Q: What does r2SCAN give for CaMgSn (space group Pnma) (remark: metallic, and in good metals electrons carry most of the heat)?
A: The ratio of bulk to shear moduli (K/G) is 1.30, the longitudinal elastic wave velocity (vl) is 4.89 km/s, the vt is 3.01 km/s, the average speed of sound is 3.32 km/s, the Debye temperature TD is 330 K and the minimum lattice thermal conductivity is 0.68 W/(m K).

Q: What does r²SCAN+rVV10 give for InAlTe3 (space group Cc)?
A: The elastic modulus c44 is 16.9 GPa, the elastic modulus c55 is 11.3 GPa, the elastic modulus c66 is 18.9 GPa, the elastic modulus c15 is 5.2 GPa, the elastic modulus c25 is -6.2 GPa and the elastic modulus c35 is -4.3 GPa.

Q: What does r2SCAN give for CdInIO6 (space group P-31c)?
A: The distance between the nearest iodine and oxygen atoms is 1.89 angstrom, the distance between the nearest indium and oxygen atoms is 2.16 angstrom and the distance between the nearest cadmium and oxygen atoms is 2.33 angstrom.

Q: What does r2SCAN give for V12CoGe3 (space group Pmmm)?
A: The cobalt electric field gradient (Vzz) is 0.60 ×10²¹ V/m², the Co quadrupolar asymmetry parameter ηQ is 0.88, the absolute value of eQV_zz/h at the cobalt nucleus is 6.05 MHz and the maximum cobalt nuclear quadrupole resonance (NQR) frequency is 1.19 MHz.

Q: What does r2SCAN give for PtF4 (space group Fdd2)?
A: The bulk modulus B is 42 GPa.

Task: estimate the r²SCAN shifted to the HSE06 gap result for Eu3Zn2Sb3O14 (space group R-3m).
Answer: n⊥c (λ = 589 nm) 2.01 and refractive index along the c axis at 589 nm 2.00

Q: What does r2SCAN give for RbKBeH4 (space group Cmcm)?
A: The average Bader volume per Rb atom is 29.2 Å3, the average Bader volume per K atom is 22.7 Å3, the average Bader volume per Be atom is 2.2 Å3 and the average Bader volume per H atom is 15.5 Å3.

Q: What does r²SCAN+U give for RbFeInF6 (space group C2)?
A: The net magnetic moment μ is 0.44 μB/atom.

Q: What does r2SCAN give for HfCoRh4Zn2 (space group P4/mmm)?
A: The 5d-projected electron count per Hf site in the occupied bands is 3.0, the barycentre of the filled part of the Hf 5d band referenced to the Fermi energy is -3.19 eV, the 3d-projected electron count per Co site in the occupied bands is 7.4, the barycentre of the filled part of the Co 3d band referenced to the Fermi energy is -3.50 eV, the 4d-projected electron count per Rh site in the occupied bands is 8.5 and the barycentre of the filled part of the Rh 4d band referenced to the Fermi energy is -2.60 eV.

Q: What does r2SCAN give for NaAuS4O14 (space group P2_1/c)?
A: The modulus of elasticity in shear is 9.7 GPa, the E is 24.5 GPa, the lateral contraction ratio ν is 0.26, the theoretical density is 3.22 g/cm3, the bulk modulus of elasticity is 15.5 GPa and the AU is 2.1.

Task: estimate the r²SCAN+U shifted to the HSE06 gap result for SrGd2Co2O7 (space group P2_1).
Answer: calculated E_onset − Eg 0.00 eV, E_onset (direct absorption, α = 10/μm) 2.09 eV and theoretical maximum power conversion efficiency of a 0.5 μm thick solar cell from direct absorption 23.8 %

Task: estimate the r2SCAN result for Hf3Zr3In2 (space group Pmmm).
Answer: perceptual lightness L* 80, colour parameter a* 4, CIELAB b* 3 and metric chroma C*ab 5